According to r2SCAN molecular dynamics, one impact of a neutral 25 eV Ar atom on chlorine-terminated silicon (100) in the 2×1 reconstruction (one Cl at each end of every dimer) (incident along the normal, aimed at a point 0.1 Å from the middle of the widest gap between the top atoms, on a line that passes 1.90 Å from Si 1.2 Å below the top and 0.15 Å from Si 2.5 Å below the top, slab at 0 K, depths below the host's highest atom, negative above it) (remark: one trajectory, not a mean) has a kinetic energy of the substrate at t = 1.2 fs of 0.00 eV, a kinetic energy of the substrate at t = 7.1 fs of 0.00 eV, a kinetic energy of the substrate at t = 13 fs of 0.00 eV, a kinetic energy of the substrate at t = 19 fs of 0.02 eV, a kinetic energy of the substrate at t = 25.1 fs of 0.10 eV and a kinetic energy of the substrate at t = 31.2 fs of 0.25 eV.

According to r2SCAN molecular dynamics, one impact of a neutral 4 eV Xe atom on bare Pt(111) slab (impact at 45° to the surface normal on a slab at 0 K, incoming line at perpendicular distances of 1.84 and 1.91 Å from two uppermost Pt atoms, depth positive below the highest host atom and negative above) (remark: one trajectory, not a mean) has a kinetic energy of the substrate at t = 142.7 fs of 0.25 eV, a kinetic energy of the substrate at t = 172.7 fs of 0.61 eV, a kinetic energy of the substrate at t = 244.7 fs of 0.46 eV, a kinetic energy of the substrate at t = 316.7 fs of 0.53 eV, a kinetic energy of the substrate at t = 388.7 fs of 0.83 eV and a kinetic energy of the substrate at t = 460.7 fs of 0.45 eV.

According to r2SCAN molecular dynamics, one impact of a neutral 8 eV He atom on bare W(100) slab (normal incidence, impact parameters 0.70 Å to top-layer W and 1.57 Å to W at depth 1.5 Å, slab at 0 K, depth measured from the topmost host atom, positive inward) (remark: one trajectory, not a mean) has a kinetic energy of the substrate at t = 19.9 fs of 0.34 eV, a kinetic energy of the substrate at t = 23.6 fs of 0.34 eV, a kinetic energy of the substrate at t = 30.6 fs of 0.32 eV, a kinetic energy of the substrate at t = 37.5 fs of 0.27 eV, a kinetic energy of the substrate at t = 44.3 fs of 0.21 eV and a kinetic energy of the substrate at t = 51.1 fs of 0.17 eV.

At the r2SCAN molecular dynamics level, one impact of a neutral 25 eV H atom on fluorinated monoclinic HfO₂(1̄11) at a coverage of 18.3 F nm⁻² (incident along the normal, aimed at a point 0.1 Å from the highest Hf atom, on a line that passes 0.54 Å from F 1.8 Å above the top and 0.10 Å from Hf at the top, slab at 0 K, depths below the host's highest atom, negative above it) (remark: one trajectory, not a mean) shows a kinetic energy of the substrate at t = 16.7 fs of 1.80 eV and a kinetic energy of the substrate at t = 57.3 fs of 1.38 eV.

At the r2SCAN molecular dynamics level, one impact of a neutral 14 eV Ar atom on graphite(0001) (incident at 45° from the normal, on a line that passes 1.26 Å from C at the top and 0.43 Å from C at the top, slab at 0 K, depths below the host's highest atom, negative above it) (remark: one trajectory, not a mean) shows a kinetic energy of the substrate at t = 148.1 fs of 3.56 eV.